Relaxed structures from a DFT study of an O vacancy near the interface of GeO2 on Ge(001)

They can include metastable forms and reference structures, such as a clean host or a free molecule. Learned potentials proposed many of the starting structures, and made any amorphous part.

A periodic cell (Ge248H12O125, charge -1, net moment 1 μB), relaxed in HSE06:
385
Lattice="11.3532 11.3532 0 -11.3532 11.3532 0 0.4811 -0.3806 28.5721" pbc="T T T"
H 4.316 9.294 0.049
O 8.163 13.364 0.012
H -7.07 9.33 0.066
O -6.304 16.12 0.15
O 4.964 16.259 0.136
O -5.589 11.934 0.547
O 5.812 11.904 0.59
O -2.782 8.242 0.792
O 3.158 14.199 0.835
O -2.753 19.586 0.838
O -8.201 14.172 0.857
H -0.198 5.434 0.993
H -0.203 16.796 1.041
Ge 2.014 7.408 1.27
Ge -1.595 9.48 1.294
Ge -4.182 12.71 1.31
Ge 7.207 12.708 1.342
Ge 2.007 18.795 1.333
Ge 1.981 13.006 1.429
Ge -1.579 20.825 1.379
Ge -1.175 4.377 1.518
Ge -7.508 9.177 1.506
Ge 3.853 9.155 1.481
Ge -9.392 12.996 1.458
Ge -7.082 15.363 1.542
Ge 4.267 15.405 1.515
Ge -3.907 7.118 1.636
Ge -1.17 15.729 1.559
Ge -3.884 18.462 1.679
Ge 0.191 8.392 2.638
Ge -2.759 11.192 2.636
Ge 0.161 2.753 2.744
Ge 2.931 5.636 2.747
Ge -8.313 11.175 2.734
Ge 3.058 11.174 2.699
Ge 8.599 11.192 2.687
Ge 0.18 14.096 2.749
Ge 0.189 19.74 2.722
Ge -5.621 8.36 2.849
Ge 5.903 14.148 2.826
Ge 2.929 16.994 2.773
Ge 5.735 8.359 2.852
Ge -5.455 14.119 2.854
Ge -2.618 5.603 3.011
Ge -2.612 16.944 3.059
Ge 1.516 9.878 4.124
Ge -1.286 12.608 4.074
Ge 10.072 12.622 4.095
Ge 1.538 4.192 4.179
Ge -1.139 7.046 4.248
Ge -9.834 9.883 4.181
Ge -4.167 9.861 4.161
Ge 7.177 9.858 4.185
Ge -6.872 12.594 4.179
Ge 4.49 12.606 4.153
Ge 1.542 15.54 4.2
Ge -4.093 4.17 4.304
Ge 4.394 6.908 4.261
Ge -4.103 15.508 4.324
Ge 4.401 18.268 4.278
Ge -1.142 18.384 4.31
Ge -8.346 14.08 5.529
Ge 3.023 14.072 5.533
Ge -2.641 2.698 5.599
Ge -8.384 8.424 5.594
Ge 2.957 8.426 5.556
Ge -2.674 8.454 5.556
Ge 0.11 11.246 5.577
Ge -11.246 11.267 5.608
Ge -2.639 14.032 5.599
Ge -2.688 19.808 5.589
Ge 0.198 5.586 5.669
Ge -5.494 11.243 5.665
Ge 5.847 11.257 5.668
Ge -5.552 16.9 5.704
Ge 0.205 16.92 5.71
Ge 5.822 16.902 5.705
Ge -1.245 4.147 7.024
Ge -4.066 7.021 7.003
Ge 1.61 7.008 7.046
Ge -6.94 9.817 7.027
Ge -1.285 9.838 7.027
Ge 4.387 9.815 7.006
Ge 10.059 9.856 7.047
Ge -9.786 12.697 6.974
Ge 1.57 12.671 6.954
Ge 7.29 12.669 7.049
Ge -1.251 15.473 7.038
Ge -4.098 18.371 7.012
Ge -4.064 12.656 7.053
Ge -6.972 15.456 7.05
Ge 4.406 15.453 7.054
Ge 1.617 18.354 7.08
Ge 0.18 2.748 8.444
Ge -2.67 5.584 8.419
Ge -5.485 8.412 8.438
Ge 0.15 8.401 8.43
Ge 5.826 8.418 8.438
Ge 2.97 11.249 8.398
Ge -8.366 11.273 8.392
Ge -5.517 14.067 8.442
Ge 0.185 14.059 8.437
Ge -2.697 16.921 8.403
Ge 0.146 19.772 8.44
Ge 2.999 5.569 8.464
Ge -2.667 11.241 8.482
Ge 8.675 11.267 8.498
Ge 5.857 14.068 8.461
Ge 3.025 16.91 8.478
Ge -4.079 4.176 9.842
Ge 1.579 9.816 9.826
Ge -9.758 9.85 9.814
Ge 4.403 12.642 9.828
Ge -6.957 12.668 9.843
Ge -4.106 15.513 9.828
Ge -1.293 18.336 9.825
Ge -1.237 1.347 9.881
Ge 1.573 4.166 9.889
Ge -6.877 6.981 9.861
Ge -1.256 6.98 9.862
Ge 4.442 6.973 9.865
Ge -4.092 9.826 9.892
Ge 7.221 9.845 9.878
Ge -1.223 12.647 9.876
Ge 1.592 15.473 9.866
Ge 0.208 -0.09 11.247
Ge -8.304 8.448 11.216
Ge 3.012 8.412 11.248
Ge -2.674 14.103 11.222
Ge 0.129 16.903 11.212
Ge -2.657 2.796 11.282
Ge 3.024 2.76 11.292
Ge 5.847 5.545 11.287
Ge -5.487 5.553 11.295
Ge 0.138 5.565 11.313
Ge -2.651 8.402 11.299
Ge 8.649 8.406 11.258
Ge 0.182 11.193 11.282
Ge -5.555 11.253 11.261
Ge 5.782 11.254 11.297
Ge 3.029 14.049 11.285
Ge 1.59 18.35 12.516
Ge 10.114 9.844 12.603
Ge -4.125 12.705 12.605
Ge 7.196 12.761 12.626
Ge 1.609 1.328 12.686
Ge -4.076 6.979 12.7
Ge 1.6 6.996 12.658
Ge 7.246 6.973 12.69
Ge -1.217 9.796 12.743
Ge 4.394 9.802 12.734
Ge -6.948 9.862 12.729
Ge 1.642 12.567 12.678
Ge -1.262 15.488 12.661
Ge 4.443 15.48 12.706
Ge 4.451 4.148 12.753
Ge -1.268 4.174 12.794
Ge 8.661 11.331 13.906
Ge 0.244 19.77 13.944
Ge -2.742 11.281 13.991
Ge 0.176 13.984 13.982
Ge 2.933 16.935 13.968
Ge 0.212 2.707 14.141
Ge 3.004 5.613 14.108
Ge -5.502 8.411 14.086
Ge 5.819 8.371 14.133
Ge -2.651 16.94 14.083
Ge -2.705 5.626 14.213
Ge 0.244 8.351 14.165
Ge 2.98 11.158 14.229
Ge -8.33 11.332 14.176
Ge -5.458 14.06 14.159
Ge 5.835 14.094 14.207
Ge 7.371 9.84 15.313
Ge 1.571 15.423 15.336
Ge -1.23 12.57 15.401
Ge -1.109 18.34 15.376
Ge 4.232 18.448 15.382
Ge 1.639 4.164 15.521
Ge -4.046 9.822 15.462
Ge 10.015 12.66 15.453
Ge -4.002 15.502 15.54
Ge 1.499 21.244 15.466
Ge -1.205 7 15.609
Ge 4.341 7.033 15.624
Ge 4.482 12.524 15.598
Ge -4.178 4.267 15.665
Ge 1.583 9.732 15.746
Ge -6.822 12.627 15.662
Ge 9.271 8.896 16.504
Ge 10.915 10.781 16.7
Ge 0.062 16.683 16.732
Ge 5.763 5.471 16.842
Ge -2.225 8.887 16.809
Ge -0.433 10.716 16.788
Ge 3.121 14.195 16.779
Ge -2.267 14.282 16.786
Ge 5.297 16.819 16.822
Ge -2.474 2.971 16.866
Ge 3.388 3.092 16.91
Ge 0.001 5.316 16.914
Ge 6.087 11.147 16.859
Ge 2.834 19.821 16.867
Ge -5.418 11.093 17.002
O 4.341 15.394 17.158
O -1.209 4.094 17.304
Ge 3.08 8.418 17.322
O -1.191 15.574 17.317
O 4.614 4.26 17.45
H 6.97 12.076 17.696
H -4.549 11.95 17.927
H 0.793 17.196 17.961
O 8.712 8.425 18.11
H 0.611 5.679 18.25
O 6.552 6.369 18.152
Ge -7.04 9.794 18.346
O -2.683 13.502 18.32
O 2.303 13.762 18.291
O 2.67 2.603 18.442
O -6.101 6.288 18.381
O -2.994 8.564 18.351
Ge 4.923 9.683 18.415
O 11.041 11.326 18.394
O -0.19 11.492 18.354
O 8.373 13.699 18.444
O 2.252 7.49 18.628
O -0.516 7.761 19.071
O -7.642 11.203 19.241
O 4.201 11.037 19.289
O 1.184 20.562 19.372
O -4.419 15.217 19.517
O 5.886 8.723 19.572
O 2.536 18.129 19.572
O -0.526 18.388 19.62
Ge 6.827 7.237 19.653
O -6.621 8.682 19.675
O 6.921 15.684 19.742
Ge 4.314 18.35 19.666
Ge -2.05 19.35 19.713
Ge 1.036 8.021 19.797
Ge -2.93 14.328 19.826
Ge -0.039 21.744 19.836
Ge -3.048 3.264 19.933
Ge -2.092 8.269 19.878
Ge -0.166 10.767 19.941
O 4.12 15.068 19.904
O 1.264 9.743 19.999
Ge 2.626 14.187 19.953
Ge 2.818 3.167 20.082
Ge 1.086 18.979 20.106
O -1.514 4.036 20.173
O -1.577 15.339 20.247
O 4.085 4.362 20.258
O 9.887 9.528 20.405
O -1.61 9.937 20.372
O 1.32 3.949 20.478
O 1.307 15.146 20.563
Ge -5.587 15.834 20.678
Ge 5.462 15.829 20.701
O 6.174 6.17 20.922
Ge 4.076 11.569 20.928
Ge -7.394 11.676 20.897
O 0.693 0.069 21.008
O -2.715 7.272 21.027
O 0.134 12.138 20.963
O 2.849 12.792 20.97
O 4.928 17.457 21.042
O -8.311 13.142 21.127
O -3.212 13.208 21.127
O -5.714 12.075 21.211
Ge -0.21 3.806 21.298
O 8.01 13.521 21.256
O 1.182 7.308 21.388
O 5.637 12.155 21.433
Ge -0.239 15.266 21.364
O 1.123 19.191 21.836
O 3.656 10.206 21.91
O -7.843 10.348 21.925
Ge -4.706 13.235 22.032
O -5.323 14.873 22.111
O -0.472 2.333 22.169
Ge 6.537 13.437 22.181
O 5.774 15.007 22.21
O -0.28 16.8 22.151
Ge 0.238 0.795 22.521
O -0.302 5.066 22.467
O -5.73 8.423 22.582
O 5.78 8.392 22.642
O -0.53 14.132 22.644
Ge -0.086 12.448 22.651
Ge 0.415 6.603 22.786
Ge 0.428 18.111 23.018
Ge 4.539 9.508 23.223
Ge -6.943 9.551 23.183
O 10.437 11.076 23.232
O -1.293 11.387 23.262
O 1.577 0.964 23.62
O -0.874 7.453 23.637
O 3.4 14.149 23.593
O 3.429 3.069 23.745
O 1.294 12.294 23.718
O -4.339 12.857 23.678
O -3.711 6.38 23.786
Ge -5.248 7.221 23.78
Ge 6.158 7.157 23.84
O 6.913 13.057 23.823
O -3.628 17.716 23.804
O -0.951 18.865 23.803
O 1.744 6.304 23.904
H 3.882 14.909 23.934
O 4.703 6.155 24.016
O -8.126 8.687 24.14
O 3.33 8.654 24.141
O -6.284 10.858 24.13
O 1.717 17.644 24.098
O 4.667 17.557 24.067
H 3.931 3.726 24.234
O 5.133 10.831 24.189
O 8.022 10.516 24.424
Ge 2.138 2.289 24.602
Ge -2.143 6.699 24.592
Ge 3.21 6.97 24.564
Ge -4.751 11.47 24.633
Ge 6.64 11.549 24.64
Ge 2.129 13.539 24.604
O -3.388 10.382 24.667
Ge 3.217 18.375 24.663
O 0.808 3.395 24.815
Ge 9.647 11.106 24.788
Ge -2.132 17.986 24.756
Ge -1.78 11.076 24.909
O 1.072 14.862 24.994
O -1.417 5.231 25.227
O 6.119 8.234 25.227
O -5.303 8.3 25.17
O -1.279 16.517 25.162
O -0.782 9.799 25.534
H 9.677 12.464 25.459
O 10.275 9.831 25.793
H -1.784 12.308 25.791
Ge -0.158 4.273 25.956
O -2.607 7.686 25.985
O 2.855 12.792 26
Ge -0.055 15.632 26.049
O -8.563 12.967 26.076
O -2.631 18.846 26.194
O 3.095 6.749 26.297
O -4.931 12.042 26.276
O 6.554 11.996 26.326
O -9.758 10.335 26.404
O 3.127 18.192 26.402
Ge -4.239 8.045 26.509
Ge 7.093 7.971 26.628
O 1.766 10.097 26.553
O -0.987 2.995 26.83
Ge 0.197 9.416 26.893
O -0.913 14.349 26.88
O 0.494 19.159 26.943
Ge 0.156 20.864 26.947
O 0.438 7.698 26.975
O 0.918 5.054 27.108
Ge 2.705 11.452 27.08
Ge -8.707 11.55 27.061
O -4.917 6.618 27.244
O 0.88 16.514 27.239
Ge 1.735 6.591 27.405
O 6.333 6.598 27.374
O -7.173 10.774 27.394
O 4.265 10.761 27.439
O -4.47 9.464 27.506
Ge -5.435 10.944 27.523
Ge 1.739 18.039 27.479
O 6.942 9.432 27.558
Ge 5.995 10.921 27.562
O -3.303 4.283 27.697
O -3.214 15.716 27.667
Ge -2.017 3.212 28.229
Ge -1.994 14.585 28.246
Ge -4.421 5.426 28.418
O -0.549 9.913 28.399
O -9.546 11.981 28.526
O 1.832 11.987 28.494
Ge -4.397 16.739 28.475
O -0.426 21.274 28.544
O -2.759 13.029 28.558

A periodic cell (Ge248H12O125, charge -2), relaxed in HSE06:
385
Lattice="11.3532 11.3532 0 -11.3532 11.3532 0 0.4811 -0.3806 28.5721" pbc="T T T"
H 4.314 9.297 0.048
O 8.163 13.368 0.006
H -7.071 9.331 0.065
O 4.967 16.257 0.137
O -6.298 16.103 0.153
O -5.592 11.934 0.534
O 5.809 11.915 0.58
O -2.781 8.246 0.793
O 3.158 14.201 0.834
O -2.756 19.586 0.841
O -8.205 14.169 0.859
H -0.194 5.433 0.997
H -0.209 16.796 1.039
Ge 2.011 7.411 1.27
Ge -1.596 9.484 1.301
Ge -4.189 12.708 1.307
Ge 7.206 12.71 1.337
Ge 2.007 18.794 1.335
Ge 1.979 13.009 1.429
Ge -1.582 20.825 1.383
Ge -1.173 4.376 1.518
Ge -7.509 9.177 1.506
Ge 3.851 9.156 1.48
Ge -9.394 12.992 1.461
Ge -7.085 15.358 1.546
Ge 4.268 15.406 1.518
Ge -3.906 7.121 1.636
Ge -1.173 15.729 1.563
Ge -3.885 18.462 1.685
Ge 0.19 8.394 2.641
Ge -2.763 11.195 2.639
Ge 0.161 2.752 2.746
Ge 2.929 5.636 2.746
Ge -8.313 11.173 2.736
Ge 3.057 11.177 2.697
Ge 8.595 11.194 2.687
Ge 0.189 19.74 2.724
Ge 0.18 14.097 2.752
Ge 5.904 14.148 2.826
Ge 2.93 16.994 2.775
Ge -5.62 8.361 2.85
Ge 5.733 8.36 2.853
Ge -5.458 14.115 2.858
Ge -2.617 5.604 3.01
Ge -2.612 16.945 3.065
Ge 1.517 9.881 4.125
Ge -1.287 12.61 4.076
Ge 10.071 12.621 4.097
Ge 1.538 4.192 4.181
Ge -1.138 7.046 4.25
Ge -9.834 9.881 4.184
Ge -4.167 9.861 4.164
Ge 7.176 9.858 4.187
Ge -6.873 12.591 4.184
Ge 4.491 12.607 4.153
Ge 1.543 15.54 4.202
Ge -4.092 4.171 4.304
Ge 4.394 6.908 4.262
Ge -4.103 15.506 4.326
Ge 4.402 18.268 4.28
Ge -1.14 18.385 4.314
Ge -8.346 14.079 5.531
Ge 3.025 14.073 5.535
Ge -2.641 2.699 5.6
Ge -8.382 8.423 5.597
Ge 2.959 8.429 5.556
Ge -2.673 8.454 5.557
Ge 0.111 11.249 5.578
Ge -11.245 11.267 5.609
Ge -2.638 14.033 5.602
Ge -2.686 19.81 5.591
Ge -5.529 5.549 5.707
Ge 0.2 5.587 5.671
Ge -5.494 11.242 5.67
Ge 5.847 11.258 5.669
Ge -5.551 16.9 5.705
Ge 0.207 16.921 5.713
Ge -1.244 4.147 7.025
Ge -4.065 7.021 7.005
Ge 1.613 7.011 7.046
Ge -6.938 9.815 7.032
Ge -1.282 9.84 7.028
Ge 4.389 9.816 7.008
Ge -9.785 12.695 6.976
Ge 1.571 12.673 6.957
Ge -1.248 15.473 7.041
Ge -4.095 18.371 7.014
Ge 10.062 9.855 7.051
Ge -4.061 12.656 7.055
Ge 7.291 12.669 7.051
Ge -6.968 15.454 7.051
Ge 4.408 15.454 7.056
Ge 1.619 18.354 7.084
Ge 0.181 2.747 8.445
Ge -2.669 5.584 8.419
Ge -5.484 8.411 8.442
Ge 0.153 8.403 8.43
Ge 5.831 8.42 8.439
Ge -8.364 11.272 8.395
Ge 2.974 11.252 8.4
Ge -5.513 14.067 8.445
Ge 0.19 14.061 8.441
Ge -2.691 16.923 8.408
Ge 0.151 19.772 8.445
Ge 3.004 5.571 8.461
Ge -2.664 11.242 8.484
Ge 8.678 11.267 8.5
Ge 5.859 14.069 8.464
Ge 3.029 16.91 8.483
Ge -4.078 4.178 9.845
Ge -9.751 9.848 9.821
Ge 1.582 9.82 9.829
Ge 4.406 12.644 9.833
Ge -6.952 12.666 9.845
Ge -4.099 15.513 9.83
Ge -1.285 18.335 9.832
Ge -1.234 1.346 9.883
Ge 1.578 4.168 9.883
Ge -6.875 6.981 9.868
Ge -1.254 6.983 9.859
Ge 4.449 6.971 9.864
Ge -4.089 9.828 9.892
Ge 7.226 9.844 9.881
Ge -1.22 12.649 9.877
Ge 1.596 15.475 9.873
Ge 0.211 -0.09 11.248
Ge -8.298 8.448 11.229
Ge 3.017 8.41 11.243
Ge -2.668 14.103 11.228
Ge 0.141 16.909 11.224
Ge -2.656 2.795 11.282
Ge 3.024 2.76 11.286
Ge 5.856 5.546 11.29
Ge -5.484 5.552 11.301
Ge 0.14 5.564 11.305
Ge -2.651 8.399 11.296
Ge 8.659 8.408 11.261
Ge -5.554 11.247 11.266
Ge 0.184 11.198 11.287
Ge 5.79 11.257 11.298
Ge 3.037 14.055 11.293
Ge 1.602 18.349 12.539
Ge 1.603 6.994 12.65
Ge 10.128 9.837 12.61
Ge -4.123 12.703 12.605
Ge 7.199 12.765 12.633
Ge 1.62 1.324 12.682
Ge 4.455 4.144 12.746
Ge -4.079 6.986 12.702
Ge 7.261 6.97 12.695
Ge -1.218 9.797 12.738
Ge 4.402 9.796 12.727
Ge -6.936 9.857 12.743
Ge 1.646 12.573 12.683
Ge -1.253 15.489 12.665
Ge 4.445 15.486 12.72
Ge -1.264 4.174 12.789
Ge 8.674 11.333 13.9
Ge -2.745 11.273 13.993
Ge 0.191 13.999 13.996
Ge 2.974 16.963 14
Ge 0.276 19.794 13.966
Ge 0.215 2.703 14.128
Ge 3.007 5.61 14.098
Ge -5.506 8.387 14.109
Ge 5.832 8.372 14.131
Ge -2.628 16.947 14.097
Ge -2.706 5.622 14.204
Ge 0.245 8.348 14.154
Ge 2.985 11.149 14.22
Ge -8.337 11.328 14.176
Ge -5.463 14.056 14.158
Ge 5.842 14.101 14.219
Ge 7.39 9.838 15.309
Ge 1.582 15.453 15.347
Ge -1.226 12.565 15.388
Ge -1.076 18.346 15.391
Ge 4.171 18.546 15.446
Ge 1.642 4.159 15.508
Ge -9.76 9.848 15.505
Ge -4.07 9.838 15.467
Ge 10.03 12.655 15.451
Ge -4.002 15.499 15.527
Ge -1.209 7.002 15.596
Ge 4.349 7.028 15.611
Ge 4.48 12.515 15.589
Ge -4.189 4.296 15.676
Ge 1.583 9.727 15.735
Ge -6.816 12.61 15.656
Ge 9.301 8.908 16.5
Ge 10.975 10.774 16.669
Ge -2.474 2.978 16.841
Ge 5.765 5.464 16.834
Ge -2.24 8.889 16.795
Ge -0.435 10.711 16.778
Ge 6.095 11.146 16.846
Ge 3.12 14.189 16.767
Ge -2.283 14.261 16.77
Ge 0.06 16.677 16.771
Ge 5.254 16.847 16.819
Ge 3.392 3.081 16.894
Ge 0.004 5.317 16.895
Ge -5.504 11.021 17.028
Ge 2.521 19.551 17.025
O 4.427 15.317 17.072
O -1.206 4.098 17.295
Ge 3.091 8.416 17.305
O -1.216 15.558 17.292
O 4.613 4.255 17.438
H 6.969 12.08 17.687
H -4.638 11.877 17.961
H 0.738 17.13 18.049
O 6.541 6.373 18.147
O 8.717 8.433 18.101
H 0.618 5.682 18.229
O -2.983 8.529 18.345
Ge -7.222 9.702 18.257
O -0.164 11.494 18.338
O -2.688 13.482 18.311
O 2.305 13.783 18.291
O 2.646 2.619 18.426
Ge 4.932 9.681 18.398
O 11.055 11.317 18.374
O 8.383 13.689 18.419
O 5.165 17.507 18.456
O 2.282 7.495 18.632
O -0.486 7.775 19.044
O -7.685 11.166 19.195
O 4.197 11.03 19.273
O -4.408 15.219 19.502
O 1.193 20.586 19.461
Ge 6.825 7.237 19.648
O -6.656 8.662 19.622
O 5.878 8.721 19.571
O 6.953 15.682 19.734
Ge 4.284 18.337 19.714
O -0.539 18.413 19.656
Ge -2.061 19.375 19.711
Ge 1.058 8.03 19.787
Ge -2.926 14.317 19.811
O 2.512 18.079 19.783
Ge -0.056 21.768 19.838
Ge -3.033 3.243 19.911
Ge -2.061 8.264 19.861
Ge -0.153 10.771 19.925
O 4.132 15.072 19.892
O 1.279 9.752 20.001
Ge 2.638 14.194 19.953
Ge 2.822 3.151 20.072
O -1.492 4 20.157
O 4.083 4.356 20.237
O -1.569 15.322 20.239
Ge 1.067 18.998 20.172
O -1.601 9.943 20.341
O 9.858 9.563 20.397
O 1.335 3.929 20.52
O 1.316 15.132 20.587
Ge -5.588 15.826 20.655
Ge 5.484 15.839 20.674
Ge -7.395 11.637 20.835
O 6.174 6.16 20.915
Ge 4.08 11.56 20.911
O 0.64 0.138 20.996
O -2.629 7.263 21.037
O 0.138 12.139 20.956
O 2.863 12.792 20.963
O -8.281 13.121 21.099
O -3.217 13.198 21.111
O 4.971 17.459 21.075
O -5.713 12.031 21.175
O 8.018 13.492 21.229
Ge -0.21 3.801 21.31
O 1.183 7.32 21.385
O 5.643 12.127 21.428
Ge -0.238 15.259 21.366
O 3.655 10.197 21.896
O -7.857 10.338 21.902
O 1.037 19.245 21.901
Ge -4.724 13.208 21.996
O -5.34 14.847 22.081
O -0.49 2.365 22.238
Ge 6.544 13.423 22.154
O 5.785 14.99 22.177
O -0.283 16.793 22.159
O -0.328 5.087 22.45
Ge 0.21 0.81 22.535
O -5.747 8.419 22.574
O 5.769 8.376 22.648
Ge -0.089 12.443 22.643
O -0.542 14.125 22.645
Ge 0.392 6.62 22.77
Ge 0.391 18.109 23.046
Ge -6.965 9.547 23.165
Ge 4.53 9.502 23.214
O 10.419 11.077 23.241
O -1.288 11.37 23.252
O 1.557 0.961 23.631
O -0.889 7.466 23.639
O -4.36 12.839 23.647
O 3.394 14.157 23.587
O 3.432 3.048 23.741
O 1.291 12.294 23.713
O -3.731 6.377 23.774
Ge 6.13 7.138 23.848
Ge -5.272 7.211 23.767
O 6.92 13.043 23.8
O -3.665 17.682 23.832
O -0.996 18.842 23.833
O 1.714 6.313 23.901
H 3.863 14.929 23.917
O 4.669 6.145 24.015
O -8.145 8.684 24.127
O 3.314 8.655 24.132
O -6.307 10.844 24.128
O 1.687 17.643 24.122
O 4.643 17.551 24.066
H 3.903 3.745 24.204
O 5.124 10.822 24.186
O 8.007 10.501 24.438
Ge 2.131 2.288 24.6
Ge -2.161 6.698 24.577
Ge 3.181 6.973 24.558
O -3.404 10.377 24.649
Ge -4.77 11.461 24.612
Ge 6.631 11.546 24.628
Ge 2.124 13.542 24.595
Ge 3.196 18.376 24.662
O 0.824 3.42 24.818
Ge 9.633 11.093 24.798
Ge -2.168 17.958 24.781
Ge -1.799 11.078 24.894
O 1.061 14.859 24.992
O -1.431 5.231 25.213
O 6.088 8.215 25.235
O -5.322 8.289 25.161
O -1.304 16.495 25.184
O -0.81 9.809 25.549
H 9.659 12.448 25.478
O 10.268 9.816 25.796
H -1.814 12.321 25.761
Ge -0.167 4.284 25.948
O -2.624 7.679 25.974
O 2.852 12.799 25.993
O -8.579 12.966 26.079
Ge -0.061 15.623 26.056
O -2.663 18.829 26.214
O 3.073 6.758 26.293
O -4.942 12.038 26.257
O 6.535 12.003 26.313
O -9.766 10.328 26.409
O 3.118 18.202 26.404
Ge -4.255 8.041 26.497
O 1.749 10.114 26.544
Ge 7.063 7.965 26.637
O -0.992 3 26.82
Ge 0.183 9.432 26.898
O -0.909 14.339 26.894
O 0.425 7.714 26.985
O 0.481 19.153 26.962
Ge 0.147 20.858 26.953
O 0.892 5.07 27.113
Ge -8.716 11.548 27.061
Ge 2.695 11.462 27.075
O -4.927 6.618 27.246
O 0.88 16.509 27.24
Ge 1.719 6.601 27.408
O 6.306 6.601 27.401
O -7.181 10.775 27.391
O 4.252 10.767 27.441
O 6.925 9.438 27.549
O -4.481 9.463 27.491
Ge -5.441 10.946 27.51
Ge 1.735 18.036 27.484
Ge 5.983 10.93 27.554
O -3.301 4.289 27.696
O -3.213 15.722 27.668
Ge -2.015 3.216 28.224
Ge -1.998 14.586 28.252
Ge -4.421 5.429 28.419
O -0.551 9.928 28.41
O -9.551 11.978 28.53
O 1.826 11.999 28.49
Ge -4.401 16.736 28.484
O -0.437 21.279 28.547
O -2.769 13.032 28.557
